Relaxed structures from a DFT study of interstitial H near the interface of Si3N4 on Si(111)

They can include metastable forms and reference structures, such as a clean host or a free molecule. Learned potentials proposed many of the starting structures, and made any amorphous part.

A periodic cell (H26N83Si172, charge -1), relaxed in r2SCAN:
281
Lattice="11.5491 0 0 0 13.3358 0 -0.9832 0.6514 26.3475" pbc="T T T"
Si 1.635 3.391 0.474
Si 7.435 6.497 0.463
Si 11.163 6.671 0.47
Si 3.636 6.92 0.541
Si 11.226 0.317 0.739
Si 5.275 3.604 0.712
Si 1.785 10.181 0.669
Si 5.688 10.204 0.724
Si 3.494 0.191 0.779
Si 9.333 10.233 0.935
Si 9.349 3.388 0.995
Si 1.682 5.677 1.102
Si 7.494 0.184 1.153
Si 11.327 8.991 1.299
Si 7.48 8.853 1.394
Si 5.446 5.764 1.538
Si 3.686 9.092 1.46
Si 1.576 12.398 1.5
Si 3.487 2.385 1.584
Si 7.264 2.48 1.607
Si 9.338 5.664 1.595
Si 5.468 12.407 1.551
Si 11.336 2.425 1.715
Si 9.436 12.419 1.811
H 0.066 6.642 2.948
Si 1.384 5.872 3.527
Si 11.336 9.04 3.738
Si 7.459 8.98 3.799
Si 3.661 9.082 3.824
Si 7.375 2.444 3.947
Si 3.543 2.454 3.932
Si 5.449 5.741 3.906
Si 9.328 5.706 3.934
Si 1.63 12.412 3.874
Si 5.489 12.439 3.894
Si 11.297 2.378 4.028
Si 9.417 12.404 4.093
Si 3.425 4.708 4.596
Si 9.413 7.949 4.614
Si 1.717 7.973 4.565
Si 3.581 11.296 4.609
Si 7.418 11.253 4.599
Si 1.675 1.274 4.74
Si 5.467 1.321 4.702
Si 9.315 1.315 4.744
Si 11.272 4.611 4.677
Si 7.38 4.651 4.706
Si 5.532 7.953 4.671
Si 11.325 11.232 4.695
Si 1.708 7.925 6.945
Si -0.262 4.602 7.031
Si 3.586 4.608 6.979
Si 9.382 7.945 6.978
Si 5.515 7.96 7.025
Si -0.232 11.286 7.031
Si 3.592 11.285 6.955
Si 7.413 11.284 6.975
Si 1.677 1.284 7.087
Si 5.509 1.304 7.054
Si 9.335 1.295 7.095
Si 7.429 4.622 7.051
Si 1.69 10.155 7.727
Si 9.354 10.18 7.709
Si 1.663 3.524 7.848
Si -0.23 6.83 7.751
Si 3.608 6.804 7.801
Si 7.437 6.846 7.789
Si 5.498 10.19 7.796
Si -0.264 13.525 7.845
Si 3.609 13.48 7.796
Si 5.515 3.527 7.863
Si 9.346 3.509 7.871
Si 7.401 13.499 7.862
Si 1.692 10.188 10.046
Si 9.353 10.181 10.032
Si -0.228 6.819 10.1
Si 7.419 6.832 10.139
Si 3.633 13.468 10.13
Si 1.649 3.521 10.223
Si 5.57 3.512 10.247
Si 9.339 3.48 10.245
Si 3.632 6.785 10.168
Si 5.497 10.19 10.16
Si -0.256 13.558 10.214
Si 7.399 13.489 10.258
Si -0.25 9.079 10.713
Si 3.611 2.363 10.835
Si 3.56 9.025 10.835
Si 7.447 9.067 10.838
Si 9.359 5.742 10.872
Si 1.694 12.402 10.88
Si 9.371 12.369 10.881
Si 1.686 5.757 11.008
Si -0.28 2.449 11.117
Si 5.553 5.724 11.111
Si 5.473 12.363 11.113
Si 7.442 2.35 11.172
Si -0.273 9.082 13
Si 3.605 2.351 13.129
Si 3.48 9.046 13.148
Si 9.358 5.808 13.192
Si 7.401 9.082 13.156
Si 9.383 12.345 13.203
Si 1.674 12.455 13.214
Si 1.777 5.806 13.398
Si 7.47 2.307 13.647
Si -0.297 2.573 13.552
Si 5.598 5.734 13.556
Si 5.404 12.319 13.555
Si 9.368 8.05 13.875
Si -0.197 11.254 13.886
Si 1.663 1.367 14.031
Si 5.438 8.09 14
Si 7.453 11.246 14.025
Si 3.644 4.48 14.087
Si 1.532 8.062 14.074
Si -0.25 5.036 14.205
Si 3.39 11.124 14.172
Si 9.537 1.067 14.293
Si 5.315 1.213 14.337
Si 7.639 4.659 14.345
H 7.64 11.04 15.495
N 9.682 8.226 15.595
N 5.39 8.698 15.624
N 0.151 11.222 15.628
N 1.946 1.457 15.743
N 3.53 3.878 15.692
H 7.099 2.146 15.793
N -0.54 5.873 15.826
N 1.04 8.431 15.801
N 3.002 10.456 15.816
N 9.855 13.586 15.856
N 8.098 4.811 16.044
H 9.37 9.118 15.97
N 4.773 1.23 16.071
H 6.146 8.358 16.216
Si 3.337 2.241 16.314
Si -0.421 7.618 16.314
Si 1.332 10.107 16.323
H 1.531 0.775 16.384
Si 9.726 5.007 16.645
Si 4.305 9.573 16.625
H -0.297 3.165 16.66
Si -0.579 12.398 16.658
N 7.155 2.249 16.806
N 10.281 3.384 16.855
Si 8.77 13.36 17.192
Si 7.107 3.94 17.264
Si 4.026 4.394 17.277
N 7.048 13.011 17.259
Si 5.944 1.15 17.372
N 5.632 4.618 17.508
H 3.228 7.631 17.507
H 8.194 7.85 17.54
H 3.519 12.429 17.571
H 1.992 5.422 17.671
N 5.225 10.572 17.671
N 9.674 11.905 17.662
N 0.653 13.056 17.733
N 3.663 8.506 17.791
N 3.254 2.873 17.894
N 2.932 5.528 18.036
N 10.845 8.156 18.048
N 1 10.401 18.024
Si 6.619 11.503 18.03
H 0.312 0.556 18.203
N 9.59 5.801 18.17
Si 9.65 2.712 18.288
N 9.389 1.038 18.431
Si 9.285 7.426 18.408
N 7.856 10.357 18.528
N 3.225 12.16 18.506
N 8.174 3.607 18.643
Si 1.56 11.938 18.711
H 10.104 5.371 18.931
N 5.134 1.431 19.014
Si 0.093 9.339 19.04
Si 9.251 11.212 19.136
H 0.159 3.509 19.168
Si 4.461 11.156 19.172
Si 4.443 8.374 19.298
N -0.593 2.889 19.438
N 6.136 8.111 19.367
H 7.337 1.064 19.539
Si 3.76 2.549 19.453
N 5.894 12.068 19.474
Si 3.077 5.571 19.747
Si 7.351 9.252 19.679
Si 8.697 0.663 19.942
H 1.642 1.706 19.917
N 8.485 7.775 20
N 10.352 10.157 20.006
N 3.715 7.117 20.144
Si 7.794 4.177 20.176
Si 5.589 13.582 20.168
N 4.064 4.153 20.272
N 6.607 5.412 20.285
N 4.137 9.813 20.259
N 8.6 12.325 20.31
N 1.189 8.998 20.353
N 1.511 11.966 20.443
N 2.441 1.965 20.491
N 1.525 6.103 20.534
Si 6.833 7.01 20.472
Si 2.207 7.683 20.827
H 9.087 7.88 20.824
N 9.289 4.521 20.934
Si 10.379 3.153 21.015
N 9.172 1.81 21.154
N 6.776 3.236 21.233
Si 5.507 4.409 21.224
N 7.205 9.935 21.215
N 4.378 12.952 21.262
Si 1.368 10.486 21.374
N 6.574 0.652 21.565
Si 2.776 12.509 21.619
Si 7.748 11.547 21.715
N 0.351 3.908 21.788
Si 10.221 10.103 21.787
Si 0.674 5.57 21.913
Si 7.613 1.957 21.974
Si 3.779 9.647 22.031
N 6.53 7.354 22.142
Si 2.071 1.949 22.206
N 2.751 10.932 22.334
N 2.742 8.258 22.366
Si 9.43 5.039 22.525
N -0.833 6.203 22.524
Si 6.608 8.974 22.549
N 0.157 10.441 22.52
N 9.127 11.168 22.601
Si 5.494 13.136 22.572
N 9.617 8.697 22.75
N 2.431 13.668 22.77
N 5.182 4.989 22.864
N 6.539 11.892 23.008
H 2.625 5.493 23.099
N 5.086 9.553 23.066
N 0.59 1.896 23.178
N 3.331 2.689 23.242
N 8.053 5.504 23.315
N 1.704 5.891 23.284
N 9.953 3.603 23.39
Si 6.455 6.111 23.392
Si 0.102 3.506 23.485
N 7.817 1.897 23.667
Si 10.49 7.476 23.652
Si 1.992 7.552 23.772
Si 8.915 9.92 23.793
Si 3.3 1.072 24.031
Si 4.389 3.852 24
N 4.966 13.909 24.009
N 0.439 8.21 24.122
N 7.296 9.533 24.08
Si 5.953 10.656 24.077
Si 0.205 9.947 24.182
Si 6.361 1.527 24.562
Si 9.126 2.668 24.587
Si 0.584 1.69 24.893
N 5.609 2.989 24.859
H 3.932 8.029 24.935
N 10.184 10.159 24.901
Si 8.356 5.71 25.001
H 2.047 11.18 24.987
N 0.64 3.468 25.147
N 6.728 6.45 25.148
N 9.677 6.884 25.116
N 2.999 7.69 25.148
H 6.287 3.665 25.209
H 4.957 12.256 25.23
N 10.348 1.46 25.349
H 3.328 5.537 25.323
N 1.141 10.835 25.274
H 10.141 11.071 25.339
N 2.165 0.985 25.382
N 3.868 4.683 25.391
N 5.062 11.252 25.381
N 8.545 4.038 25.588
H 7.675 13.328 25.605
H 8.152 11.275 25.844
N 7.07 0.763 25.864

A periodic cell (H26N83Si172, charge -1), relaxed in r2SCAN:
281
Lattice="11.5491 0 0 0 13.3358 0 -0.9832 0.6514 26.3475" pbc="T T T"
Si 11.137 6.671 0.397
Si 1.621 3.422 0.493
Si 7.438 6.516 0.454
Si 3.614 6.939 0.566
Si 1.839 10.202 0.647
Si 11.225 0.309 0.739
Si 5.28 3.609 0.712
Si 5.733 10.208 0.726
Si 3.504 0.199 0.784
Si 9.458 10.178 0.938
Si 9.346 3.377 1.001
Si 7.509 0.173 1.159
Si 1.628 5.741 1.19
Si 0.004 8.848 1.412
Si 7.541 8.873 1.379
Si 3.729 9.117 1.44
Si 5.446 5.777 1.52
Si 1.585 12.405 1.487
Si 5.481 12.408 1.549
Si 3.486 2.397 1.573
Si 7.265 2.469 1.602
Si 9.335 5.654 1.567
Si 11.336 2.415 1.711
Si 9.448 12.38 1.796
H 1.168 7.827 1.983
Si 1.677 5.697 3.668
Si 7.454 8.991 3.784
Si 3.629 9.059 3.802
Si 11.314 9.086 3.816
Si 3.562 2.403 3.917
Si 7.39 2.441 3.941
Si 9.371 5.739 3.913
Si 5.513 5.761 3.885
Si 1.629 12.405 3.866
Si 5.488 12.419 3.889
Si 11.306 2.392 4.021
Si 9.421 12.414 4.078
Si 1.683 7.914 4.534
Si 3.568 4.63 4.643
Si 9.396 7.974 4.641
Si 3.571 11.276 4.607
Si 7.425 11.257 4.598
Si 1.673 1.268 4.742
Si 5.489 1.3 4.708
Si 9.329 1.322 4.745
Si 11.325 4.638 4.652
Si 7.431 4.652 4.7
Si 5.523 7.97 4.668
Si 11.32 11.262 4.739
Si 1.705 7.918 6.928
Si -0.252 4.62 7.017
Si 3.599 4.612 7.026
Si 7.449 4.63 7.049
Si 9.378 7.944 6.997
Si 5.519 7.963 7.024
Si 3.594 11.283 6.952
Si 7.417 11.285 6.974
Si 1.682 1.283 7.09
Si 5.516 1.298 7.058
Si 9.34 1.296 7.096
Si -0.229 11.302 7.063
Si 1.694 10.151 7.723
Si 9.355 10.183 7.717
Si 1.659 3.523 7.849
Si -0.227 6.837 7.76
Si 3.608 6.82 7.808
Si 7.435 6.849 7.802
Si 5.501 10.193 7.798
Si 3.613 13.477 7.798
Si -0.26 0.202 7.864
Si 5.539 3.521 7.863
Si 9.361 3.511 7.866
Si 7.409 13.497 7.866
Si 1.695 10.184 10.044
Si 9.352 10.183 10.038
Si -0.228 6.821 10.106
Si 7.416 6.832 10.148
Si 3.634 13.467 10.132
Si 1.649 3.525 10.226
Si 5.574 3.515 10.249
Si 9.348 3.484 10.243
Si 3.633 6.789 10.175
Si 5.499 10.192 10.162
Si -0.253 13.565 10.228
Si 7.403 13.489 10.261
Si -0.249 9.081 10.716
Si 3.613 2.363 10.831
Si 3.562 9.028 10.841
Si 7.447 9.069 10.844
Si 9.359 5.744 10.877
Si 1.695 12.399 10.879
Si 9.374 12.37 10.887
Si 1.686 5.759 11.013
Si -0.277 2.454 11.128
Si 5.551 5.725 11.118
Si 5.476 12.364 11.116
Si 7.449 2.352 11.169
Si -0.273 9.082 13.002
Si 3.604 2.351 13.127
Si 9.358 5.808 13.195
Si 3.481 9.046 13.153
Si 7.4 9.083 13.161
Si 9.383 12.346 13.208
Si 1.675 12.453 13.214
Si 1.776 5.806 13.403
Si 7.471 2.309 13.646
Si -0.297 2.577 13.559
Si 5.596 5.733 13.562
Si 5.404 12.319 13.557
Si 9.368 8.051 13.878
Si -0.196 11.254 13.888
Si 1.662 1.365 14.029
Si 5.437 8.089 14.005
Si 7.453 11.247 14.028
Si 3.642 4.479 14.089
Si 1.532 8.063 14.077
Si -0.252 5.037 14.211
Si 3.39 11.124 14.176
Si 9.537 1.068 14.296
Si 5.314 1.213 14.337
Si 7.638 4.659 14.346
H 7.64 11.041 15.498
N 9.683 8.227 15.596
N 5.389 8.695 15.629
N 0.152 11.223 15.628
N 1.946 1.448 15.74
N 3.524 3.872 15.691
H 7.09 2.143 15.789
N -0.542 5.873 15.829
N 1.04 8.431 15.802
N 3.002 10.455 15.818
N 9.852 13.585 15.856
N 8.096 4.809 16.044
H 9.367 9.116 15.974
N 4.772 1.228 16.069
H 6.142 8.352 16.223
Si 3.334 2.236 16.314
Si -0.422 7.618 16.318
Si 1.331 10.107 16.326
H 1.53 0.768 16.381
Si 9.724 5.005 16.648
Si 4.303 9.57 16.629
H -0.297 3.167 16.668
Si -0.581 12.397 16.659
N 7.152 2.245 16.802
N 10.278 3.381 16.851
Si 8.765 13.356 17.191
Si 7.103 3.936 17.262
Si 4.022 4.39 17.277
N 7.044 13.007 17.259
Si 5.941 1.147 17.372
N 5.628 4.615 17.501
H 3.226 7.627 17.509
H 8.199 7.849 17.538
H 3.518 12.423 17.573
H 1.989 5.422 17.667
N 5.221 10.569 17.674
N 9.67 11.901 17.657
N 0.65 13.055 17.735
N 3.659 8.503 17.793
N 3.25 2.869 17.893
N 2.93 5.525 18.032
N 10.846 8.153 18.048
N 0.997 10.401 18.024
Si 6.615 11.499 18.032
H 0.309 0.556 18.205
N 9.588 5.798 18.173
Si 9.645 2.707 18.285
N 9.384 1.034 18.429
Si 9.285 7.423 18.411
N 7.852 10.353 18.525
N 3.223 12.158 18.507
N 8.169 3.602 18.64
Si 1.557 11.937 18.714
H 10.074 5.356 18.946
N 5.13 1.428 19.012
Si 0.092 9.336 19.042
Si 9.247 11.208 19.132
H 0.155 3.504 19.161
Si 4.457 11.152 19.176
Si 4.441 8.371 19.3
N -0.597 2.882 19.432
N 6.134 8.106 19.364
H 7.333 1.063 19.537
Si 3.755 2.545 19.454
N 5.889 12.065 19.476
Si 3.074 5.568 19.744
Si 7.347 9.248 19.677
Si 8.692 0.66 19.94
H 1.639 1.699 19.923
N 8.482 7.771 19.999
N 10.35 10.156 20.001
N 3.713 7.112 20.144
Si 7.786 4.169 20.174
Si 5.585 13.58 20.168
N 4.059 4.15 20.268
N 6.601 5.407 20.283
N 4.134 9.808 20.261
N 8.594 12.322 20.303
N 1.19 8.995 20.353
N 1.509 11.964 20.445
N 2.437 1.964 20.494
N 1.521 6.101 20.524
Si 6.83 7.005 20.47
Si 2.206 7.679 20.829
H 9.082 7.879 20.827
N 9.281 4.509 20.929
Si 10.377 3.147 21.009
N 9.17 1.805 21.153
N 6.768 3.229 21.231
Si 5.501 4.405 21.223
N 7.2 9.932 21.211
N 4.373 12.953 21.263
Si 1.365 10.483 21.374
N 6.572 0.648 21.564
Si 2.772 12.506 21.624
Si 7.743 11.544 21.711
N 0.338 3.903 21.781
Si 10.216 10.105 21.782
Si 0.657 5.566 21.894
Si 7.611 1.954 21.974
Si 3.775 9.639 22.037
N 6.53 7.351 22.139
Si 2.07 1.95 22.212
N 2.748 10.927 22.334
N 2.74 8.246 22.371
Si 9.419 5.031 22.519
N 10.699 6.205 22.493
Si 6.608 8.972 22.548
N 0.152 10.437 22.515
N 9.124 11.172 22.594
Si 5.492 13.135 22.572
N 9.607 8.701 22.737
N 2.426 13.666 22.775
N 5.171 4.989 22.861
N 6.534 11.888 23.002
H 2.596 5.462 23.101
N 5.085 9.548 23.067
N 0.598 1.913 23.192
N 3.334 2.688 23.242
N 8.031 5.472 23.304
N 1.681 5.875 23.275
N 9.953 3.61 23.399
Si 6.447 6.107 23.387
Si 0.105 3.522 23.492
Si 10.481 7.475 23.626
N 7.817 1.894 23.667
Si 1.978 7.534 23.771
Si 8.914 9.927 23.793
Si 3.3 1.072 24.034
Si 4.388 3.851 24.001
N 4.967 13.908 24.01
N 0.43 8.199 24.105
N 7.296 9.531 24.076
Si 5.954 10.654 24.076
Si 0.201 9.94 24.178
Si 6.363 1.525 24.566
Si 9.128 2.663 24.589
Si 0.588 1.709 24.907
N 5.609 2.988 24.859
N 10.184 10.128 24.891
H 2.034 11.216 24.923
Si 8.344 5.686 24.988
H 3.913 7.96 24.957
N 6.725 6.446 25.143
N 9.668 6.843 25.071
N 0.638 3.487 25.161
H 6.288 3.664 25.208
N 2.968 7.649 25.164
N 1.154 10.836 25.247
H 4.96 12.257 25.224
H 3.344 5.549 25.323
N 2.17 0.997 25.389
N 10.352 1.468 25.353
N 3.868 4.684 25.392
N 5.065 11.253 25.376
H 10.132 10.966 25.451
N 8.535 4.025 25.593
H 7.658 13.307 25.608
N 7.073 0.758 25.865
H 8.169 11.277 25.868

A periodic cell (H26N83Si172, charge -1), relaxed in r2SCAN:
281
Lattice="11.5491 0 0 0 13.3358 0 -0.9832 0.6514 26.3475" pbc="T T T"
Si 1.626 3.421 0.399
Si 11.144 6.718 0.389
Si 7.43 6.512 0.457
Si 3.656 6.963 0.461
Si 11.229 0.341 0.743
Si 5.276 3.617 0.705
Si 1.673 5.736 0.705
Si 1.785 10.197 0.658
Si 5.683 10.222 0.725
Si 3.485 0.215 0.776
Si 9.327 10.252 0.942
Si 9.354 3.406 0.992
Si 7.492 0.202 1.157
Si 11.323 9.006 1.282
Si 7.474 8.867 1.398
Si 5.431 5.779 1.526
Si 3.678 9.102 1.454
Si 1.575 12.412 1.501
Si 3.47 2.425 1.57
Si 7.268 2.498 1.611
Si 9.355 5.684 1.583
Si 5.462 12.428 1.556
Si 11.351 2.464 1.705
Si 9.438 12.442 1.817
H 1.695 5.653 2.345
Si 11.329 9.015 3.736
Si 7.453 8.986 3.805
Si 3.634 9.051 3.822
Si 3.551 2.409 3.923
Si 9.365 5.722 3.935
Si 5.503 5.755 3.901
Si 1.634 12.406 3.875
Si 5.486 12.423 3.901
Si 7.391 2.435 3.952
Si 11.316 2.405 4.024
Si 9.429 12.404 4.099
Si 1.688 5.684 4.17
Si 1.692 7.953 4.642
Si 9.403 7.954 4.634
Si 3.574 11.273 4.616
Si 7.424 11.258 4.61
Si 5.485 1.304 4.719
Si 7.422 4.641 4.72
Si 5.526 7.959 4.686
Si 11.338 11.215 4.694
Si 1.672 1.27 4.754
Si 9.341 1.323 4.757
Si 3.623 4.596 4.769
Si 11.274 4.614 4.772
Si 1.701 7.947 6.993
Si 9.388 7.941 7.001
Si 5.522 7.955 7.043
Si -0.222 11.275 7.038
Si 3.6 11.284 6.966
Si 7.418 11.28 6.987
Si 1.683 1.278 7.103
Si 5.524 1.302 7.075
Si 9.341 1.289 7.111
Si 3.639 4.576 7.111
Si 7.451 4.618 7.073
Si 11.257 4.592 7.098
Si 9.361 10.176 7.717
Si -0.227 6.828 7.774
Si 3.612 6.809 7.818
Si 7.446 6.843 7.802
Si 1.706 10.176 7.769
Si 5.504 10.185 7.806
Si -0.259 13.517 7.85
Si 3.62 13.479 7.802
Si 1.658 3.513 7.869
Si 5.568 3.503 7.934
Si 9.337 3.483 7.931
Si 7.412 13.491 7.874
Si 9.359 10.176 10.04
Si -0.227 6.815 10.119
Si 1.698 10.197 10.081
Si 3.64 13.461 10.137
Si 1.655 3.512 10.241
Si 3.639 6.785 10.184
Si 7.426 6.825 10.15
Si 5.504 10.187 10.169
Si -0.25 13.552 10.221
Si 5.6 3.494 10.299
Si 9.333 3.461 10.292
Si 7.409 13.486 10.273
Si -0.245 9.075 10.723
Si 3.623 2.355 10.842
Si 3.568 9.024 10.846
Si 7.454 9.062 10.842
Si 9.362 5.732 10.886
Si 1.699 12.404 10.897
Si 9.379 12.363 10.889
Si 1.692 5.752 11.017
Si -0.271 2.44 11.132
Si 5.56 5.718 11.124
Si 5.483 12.358 11.12
Si 7.455 2.334 11.224
Si -0.271 9.079 13.008
Si 3.61 2.343 13.136
Si 9.36 5.804 13.202
Si 3.486 9.044 13.156
Si 7.406 9.081 13.159
Si 9.387 12.343 13.209
Si 1.68 12.458 13.225
Si 1.782 5.802 13.406
Si -0.292 2.568 13.56
Si 5.602 5.732 13.564
Si 5.41 12.313 13.56
Si 7.475 2.295 13.671
Si 9.37 8.046 13.881
Si -0.192 11.253 13.887
Si 1.665 1.365 14.041
Si 5.444 8.087 14.005
Si 7.459 11.243 14.03
Si 3.649 4.475 14.088
Si 1.536 8.059 14.078
Si -0.246 5.033 14.21
Si 3.395 11.124 14.173
Si 9.54 1.065 14.298
Si 5.317 1.205 14.346
Si 7.64 4.655 14.349
H 7.647 11.034 15.501
N 9.682 8.225 15.601
N 5.398 8.7 15.626
N 0.154 11.221 15.63
N 3.535 3.872 15.693
N 1.943 1.457 15.753
H 7.089 2.149 15.797
N -0.538 5.873 15.831
N 1.043 8.429 15.804
N 3.004 10.455 15.816
N 9.86 13.586 15.858
N 8.093 4.816 16.049
H 9.373 9.119 15.973
N 4.769 1.221 16.078
H 6.155 8.367 16.219
Si 3.337 2.237 16.317
Si -0.419 7.617 16.316
Si 1.335 10.106 16.322
H 1.53 0.775 16.394
Si 9.723 5.01 16.645
Si 4.307 9.573 16.62
H -0.304 3.165 16.656
Si -0.578 12.398 16.656
N 7.146 2.255 16.81
N 10.275 3.386 16.849
Si 8.771 13.359 17.189
Si 7.101 3.945 17.266
Si 4.024 4.393 17.277
N 7.049 13.013 17.259
Si 5.942 1.151 17.375
N 5.628 4.625 17.515
H 3.226 7.632 17.499
H 8.19 7.85 17.539
H 3.52 12.434 17.565
H 1.985 5.412 17.662
N 5.225 10.573 17.666
N 9.674 11.905 17.658
N 0.65 13.058 17.734
N 3.662 8.506 17.784
N 3.253 2.873 17.895
N 2.924 5.525 18.028
N 10.843 8.158 18.049
N 1.001 10.403 18.022
Si 6.618 11.504 18.025
H 0.306 0.556 18.205
N 9.587 5.803 18.172
Si 9.643 2.714 18.281
N 9.385 1.04 18.428
Si 9.282 7.428 18.406
N 7.854 10.358 18.524
N 3.226 12.164 18.499
N 8.17 3.608 18.643
Si 1.561 11.94 18.706
H 10.111 5.378 18.929
N 5.133 1.433 19.017
Si 0.088 9.344 19.034
Si 9.246 11.216 19.129
H 0.153 3.515 19.156
Si 4.459 11.157 19.162
Si 4.441 8.373 19.29
N -0.597 2.89 19.428
N 6.134 8.112 19.362
H 7.332 1.068 19.536
Si 3.758 2.546 19.452
N 5.891 12.068 19.471
Si 3.07 5.569 19.738
Si 7.347 9.254 19.675
Si 8.692 0.666 19.936
H 1.633 1.722 19.907
N 8.481 7.779 19.998
N 10.349 10.167 19.998
N 3.709 7.115 20.131
Si 7.788 4.178 20.173
N 4.136 9.814 20.249
Si 5.589 13.582 20.166
N 4.056 4.152 20.269
N 6.602 5.414 20.285
N 1.181 9.001 20.348
N 8.594 12.328 20.303
N 1.514 11.969 20.438
N 2.437 1.955 20.486
N 1.518 6.104 20.526
Si 6.83 7.013 20.468
Si 2.202 7.685 20.81
H 9.082 7.889 20.823
N 9.283 4.522 20.93
Si 10.373 3.155 21.001
N 9.168 1.813 21.15
N 6.769 3.236 21.23
Si 5.499 4.409 21.218
N 7.198 9.94 21.21
N 4.378 12.958 21.261
Si 1.367 10.489 21.366
N 6.577 0.649 21.564
Si 2.776 12.508 21.613
Si 7.739 11.555 21.708
N 0.345 3.908 21.78
Si 10.218 10.124 21.774
Si 0.67 5.572 21.909
Si 7.61 1.96 21.971
Si 3.779 9.649 22.017
N 6.521 7.358 22.137
Si 2.065 1.936 22.198
N 2.743 8.265 22.341
N 2.75 10.932 22.328
Si 9.42 5.038 22.521
N -0.84 6.202 22.517
Si 6.603 8.978 22.544
N 0.152 10.465 22.509
N 9.12 11.182 22.595
Si 5.492 13.14 22.571
N 9.614 8.714 22.723
N 2.432 13.661 22.77
N 5.167 4.99 22.857
N 6.532 11.894 23.007
H 2.631 5.513 23.075
N 5.08 9.556 23.063
N 0.57 1.87 23.15
N 3.318 2.686 23.24
N 8.034 5.497 23.303
N 1.71 5.903 23.274
N 9.945 3.606 23.388
Si 6.438 6.113 23.383
Si 0.092 3.482 23.46
Si 10.483 7.493 23.619
N 7.809 1.904 23.666
Si 1.997 7.567 23.746
Si 8.91 9.926 23.779
Si 3.297 1.07 24.028
Si 4.375 3.853 23.993
N 4.965 13.913 24.009
N 0.436 8.224 24.086
N 7.293 9.536 24.075
Si 5.949 10.659 24.074
Si 0.202 9.96 24.166
Si 6.355 1.535 24.562
Si 9.118 2.675 24.584
H 3.947 8.148 24.841
Si 0.574 1.668 24.87
N 5.597 2.995 24.855
N 10.18 10.164 24.889
Si 8.335 5.72 24.984
H 2.035 11.205 24.971
N 0.647 3.438 25.109
N 6.708 6.451 25.143
N 9.622 6.932 25.07
N 3.047 7.745 25.087
H 6.271 3.675 25.204
H 4.956 12.261 25.223
N 10.339 1.462 25.347
H 3.319 5.541 25.311
N 1.135 10.847 25.263
H 10.133 11.078 25.322
N 2.157 0.976 25.376
N 3.858 4.688 25.384
N 5.062 11.257 25.38
N 8.543 4.054 25.584
H 7.675 13.345 25.611
H 8.155 11.288 25.848
N 7.067 0.777 25.867
